bare InP(110), reaction AsH3(g) → AsH2* + H* (dissociative adsorption; AsH2 goes to the In atom and H to the P atom) at two top atoms that surface each other across a trough (bare In and bare P), lateral cell size 1.47 nm² by r2SCAN+rVV10 -> length of the newly formed As–In bond in the product 2.64 Å, length of the newly formed H–P bond in the product 1.41 Å
dissociative ionization of gaseous CHBr3 into CHBr2 + Br⁺ + 2 e⁻ by electron impact by B2GP-PLYP-D3(BJ)//ωB97X-D3(BJ) (remark: this method's mean absolute error is over its lab check's limit) -> thermodynamic threshold (T = 0 K) 14.17 eV
adsorbate-free Mo(110), Ta atom (bonded to 5 N, and to 4 Mo of the surface) of intact adsorbed Ta(NMe2)5, 0.89 nm⁻² coverage by PBEsol ΔSCF on r2SCAN+rVV10 geometries (remark: its lab check passed, but had no case like this; partly dissociated, with a bond stretched by over 18%; its calibration, in a metal, may not carry over; at best metastable, as a reacted form is lower; less sure for a transition metal in a compound) -> BE(Ta 4f7/2) relative to the Fermi edge with single-line experimental calibration 23.55 eV
a-InGaZnO4, In atom (bonded to 5 O and 1 H; to 5 O without the defect; 1.92 Å from the defect) at an O vacancy holding one H (charge +1; as H on metal; the missing O was bonded to 1 In, 1 Ga and 1 Zn; nearest metals In at 1.9 Å, Ga at 2.3 Å, Zn at 2.4 Å, In at 2.8 Å and In at 3.4 Å) by r²SCAN (remark: such values missed their lab check, which had only other elements; a learned potential made the glass) -> ¹¹⁵In NQCC (C_Q) -76 MHz, electric-field-gradient (EFG) asymmetry η 0.75
4H-SiC in P63mc, S on Si's site, on the quasi-cubic site of Si, net spin 0 μB at charge +2 and 1 μB at charge +1 by r²SCAN (remark: the same atoms are lower as another defect; such energies were too low in their lab check) -> vertical excitation energy from the defect level to the CBM, initial charge state +1 2.16 eV, E_em^vert (h⁺ capture, initial q = +1) 0.44 eV
interlayer of fluorine (7 atoms/nm²) sandwiched between two (0001) surfaces of C40-type VSi2, stacking from bottom to top, close-packed rows parallel by r2SCAN + Landauer transport (remark: this method missed its lab check on sharp joins of pure metals; an idealized interface; its magnetic state is unsure; a lower structure may exist) -> specific resistance (resistance × area) 7.53 fΩ m², average electron reflection coefficient 74.9 %, conductance per area from the Landauer formula 0.09953 ×10¹⁵ S/m²
neutral P atom interacting with a neutral Pd atom in vacuum, lowest electronic state found, head-on collision, vs. center-of-mass energy by scalar-relativistic Hartree-Fock (remark: not checked against measurements) -> apsis of the collision at 1 eV 1.828 Å, apsis of the collision at 3 eV 1.693 Å, apsis of the collision at 10 eV 1.474 Å, apsis of the collision at 30 eV 1.249 Å, apsis of the collision at 100 eV 1.003 Å, apsis of the collision at 300 eV 0.785 Å
c-Si, F interstitial neighboring a F interstitial, lowest formation energy configuration for each q by DD-r2SCAN (remark: the pair may not be bound) -> trace of the relaxation volume tensor for q = +2, E_F at the VBM 25.5 Å^3, relaxation volume in charge state +2 with the Fermi level at the conduction band minimum 20.1 Å^3, minimum dE_f/dε over defect orientations for biaxial tensile strain in the (001) plane, q = +2, E_F at the VBM -201 meV/%, max. slope of formation energy vs. (001) biaxial tensile strain across orientational variants of the defect, q = +2, E_F = VBM -198 meV/%, lowest slope of formation energy vs. tensile strain among defect orientations, uniaxial stress along [110], charge +2, Fermi level at the valence band maximum -169 meV/%, strain coefficient of the formation energy (tension positive) for uniaxial loading along [110] with free lateral relaxation, most positive over orientations, charge +2, Fermi level at E_V -16 meV/%
gas-phase reaction NiCl2(OMe2) → NiCl2 + Me2O by ωB97M-V//PBE0-D3(BJ) (remark: this method missed its lab check) -> bond dissociation enthalpy, ΔH_298 87.4 kJ/mol, G(products) − G(reactants) at 298 K and 1 bar 50 kJ/mol, G(products) − G(reactants) at 500 K and 1 bar 24 kJ/mol, G(products) − G(reactants) at 700 K and 1 bar -3 kJ/mol
hydroxylated α-cristobalite SiO2(101) with 4.9 single silanols per nm², reaction O-H* + MoOCl4 → O-MoCl4(OH)* (addition across a double bond), lateral cell area of 1.63 nm² by r2SCAN+rVV10 (remark: not checked against measurements) -> adsorption energy before reaction, E(adsorbed) − E(separated) -0.94 eV, overall reaction energy, from the separated reactants to the product -0.40 eV
coincidence interface of NiAl(110) with O-terminated α-quartz SiO2(0001), 15:8 supercell match, relative rotation 30°, with the strain (2.9% and 0.8%) applied to SiO2 by PBEsol (remark: the same calculation in r2SCAN missed its lab check; an idealized interface; a lower structure may exist; the partner has distorted; the bare oxygen-rich face may have a lower form; its electronic or magnetic state is unsure) -> work of separation for a clean split at the interface, with no atoms transferred between the faces 5.41 J/m2
a-InGaZnO (In:Ga:Zn = 2:3:1), O atom (bonded to 4 In; 2.93 Å from the defect) at an O vacancy (charge +2; the missing O was bonded to 2 In, 1 Ga and 1 Zn; nearest metals Ga at 1.7 Å, Zn at 2.1 Å, In at 2.4 Å, In at 2.5 Å and In at 3.5 Å) by r²SCAN (remark: not checked against measurements; a learned potential made the glass; includes a lasting rearrangement of the glass; without the cell's charged background, about 0.2 eV higher per unit of positive charge; with the core hole its sign may differ) -> initial-state O 1s binding energy relative to the average for oxygen in the defect-free film -0.57 eV, O 1s BE shift (initial state only, same atom, defective minus pristine) -0.15 eV
a-InGaZnO (In:Ga:Zn = 1:1:2), O atom (bonded to 1 In, 1 Ga and 2 Zn; 3.83 Å from the defect) at interstitial H (charge +1; as a hydroxyl; nearest metals Ga at 2.3 Å, Zn at 2.4 Å, Ga at 2.7 Å, Zn at 2.9 Å and Ga at 3.6 Å) by r²SCAN (remark: not checked against measurements; a learned potential made the glass; without the cell's charged background, about 0.2 eV higher per unit of positive charge; with the core hole its sign may differ) -> initial-state O 1s binding energy relative to the average for oxygen in the defect-free film 0.22 eV, O 1s BE shift (initial state only, same atom, defective minus pristine) 0.01 eV
pseudomorphic zinc on a bare ZrN (100) surface by PBEsol (remark: the same calculation in r2SCAN+rVV10 missed its lab check on wetting) -> formation energy per atom of monolayer 1 relative to the unstrained bulk metal (negative = wetting) 0.52 eV, ΔE_f (ML 2) per atom vs. unstrained bulk metal 0.01 eV, ΔE_f (ML 3) per atom vs. unstrained bulk metal 0.12 eV, change in surface free energy from the first ML at 0 K, with the metal chemical potential set to the bulk metal 0.80 J/m2, E_b(1 ML) = (E_slab + N E_atom − E_ML/slab)/N 1.06 eV
quartz-type GeO2, vacancy on the Ge sublattice, charge -3, spin 1/2, about C1 symmetry, nucleus: Ge with 4 O at 1.73 to 1.74 Å, 4.46 Å from the atom with the most spin by HSE06 (remark: this charge is never the stable one; the isotropic part lacks core polarization) -> ⁷³Ge isotropic HF parameter a 0.84 MHz, anisotropic ⁷³Ge hyperfine coupling constant b (A∥ = a + 2b) 0.04 MHz
neutral He atom interacting with a neutral Ga atom in vacuum, lowest-energy electronic solution found, vs. two non-interacting atoms by scalar-relativistic PBE0 (remark: not checked against measurements) -> energy relative to the separated atoms at R = 2.2 Å 0.206 eV, energy relative to the separated atoms at R = 2.4 Å 0.099 eV, energy relative to the separated atoms at R = 2.6 Å 0.043 eV, energy relative to the separated atoms at R = 2.8 Å 0.015 eV